Simulation summary

Q: What does r2SCAN+rVV10 give for AgBiF7 (Imma, #74)?
A: The largest altermagnetic splitting is 0.12 eV, the mean altermagnetic splitting is 0.010 eV and the lead of the best altermagnetic order over the best other is 0.1 meV per magnetic atom.